Calculated properties

* SnRb2BrCl5 in I4mm: DFT (PBE) mean electronic relative permittivity 2.806, long-wavelength refractive index (mean over directions) 1.675
* AgNi in P-6m2, (11-20)-oriented surface, 8.2 Å thick layer: PET-OMat-S (machine-learned potential) surface energy 1.1 J/m2
* ScGe2SbSe5, sheet: DFT (PBE) (remark: doubtful) ionization energy 4.8 eV
* SnGe2SeTe2 in Cm, (010)-oriented surface, 8.3 Å thick layer: DFT (PBEsol) ionization energy 4.7 eV
* PbHgLa2Si2 in Imm2, (010)-oriented surface, 4.6 Å thick layer: DFT (PBEsol) work function 2.9 eV
* 3R-MoS2 in R3m, sheet, 2 layers: r2SCAN meta-GGA theoretical smallest direct gap 1.814 eV
* Ag2As2S3Se3 in Cm: DFT (PBEsol) density 5.342 g/cm³, mean distance to the nearest neighbour 2.339 Å, lattice constant a 11.03 Å, lattice constant b 7.042 Å, lattice constant c 6.442 Å, β of the conventional cell 119.7 °
* CsCNS, (100) film, about 8 Å thick, with Se for the outermost S: PBE+D3(BJ) theoretical smallest direct gap 3.858 eV
* beta-YDS in C2/m, neutral O self-interstitial, supercell size: 33 atoms, reference: pure elements: r2SCAN+D3(BJ) (remark: doubtful: it includes the strain energy of another functional's geometry) formation energy 1.3 eV
* Ni2Fe3Mn in P4/mmm: DFT (PBEsol) (remark: doubtful) lattice constant a 2.452 Å, lattice constant c 10.58 Å
* lonsdaleite (carbon), (10-11)-oriented surface, hydrogen-terminated film, 4.8 Å thick: WC ionization energy 3.9 eV
* VTiO4 in Cmmm, (010)-oriented surface, 13.2 Å thick layer: DFT (PBE) surface energy 0.2 J/m2
* Zn4Mg2S3Te3 in P3m1, neutral S on the Te site (site 2 of 3), supercell size: 36 atoms, reference: pure elements: DFT (PBEsol) formation energy -0.9 eV
* ordered Zr0.5Ti0.5O2 in I-4m2, (100)-oriented surface, 7.8 Å thick layer: DFT (PBE) surface energy 0.6 J/m2
* Al3N2P in Imm2: MACE-MPA-0+D3(BJ) (machine-learned potential) shear modulus (Hill average) 73.13 GPa, Young's modulus (Hill average) 189.4 GPa, Poisson's ratio (Hill average) 0.295, Vickers hardness (empirical estimate) 11.04 GPa, longitudinal speed of sound in a polycrystal 9.146 km/s, transverse speed of sound in a polycrystal 4.935 km/s
* NiCoBa2O5 in P4/mmm: SevenNet-0 (machine-learned potential) shear modulus (Hill average) 37.80 GPa, Young's modulus (Hill average) 100.8 GPa, elastic constant C11 162.4 GPa, elastic constant C12 41.06 GPa, elastic constant C13 88.98 GPa, elastic constant C33 162.8 GPa
* SnHfS2Se2 in P2/m: PBE+D3(BJ) (remark: doubtful) shear modulus (Hill average) 20.94 GPa, Young's modulus (Hill average) 52.74 GPa, Poisson's ratio (Hill average) 0.259
* Mo2Ti2C3 in R3m, neutral Ti-site vacancy (site 2 of 2), periodic cell with 28 atoms: DFT (PBEsol) density of states within about 0.4 eV of the Fermi level 0.486 states/eV per atom
* Mo4S2AsTe5 in P3m1, dopants on mutually distant sites: rVV10 (remark: doubtful: the cell isn't fully relaxed) net spin moment of the cell 0.637 μB, largest spin moment on one atom 0.088 μB, interaction energy of the pair (negative for attraction) 0.313 eV
* TiMo2CrB4 in Amm2: HSE06 hybrid DFT largest spin moment on one atom 2.073 μB
* ordered Mg0.5Zn0.5O in Cm, (010)-oriented surface, 8.1 Å thick layer: DFT (PBE) electron affinity 3.5 eV
* NiCo3Si8 in I4/mmm, neutral Ni self-interstitial, periodic cell with 24 atoms: DFT-LDA largest shift of a host atom 0.121 Å
* WC-type niobium mononitride in P-6m2, Hf atom occupying a Nb lattice site, sublattice concentration 1/18: DFT (PBE) substitution energy -0.3 eV
* MgCuO2 in Pmn21, (100) surface, 5.0 Å film: DFT (PBEsol) work function 4.9 eV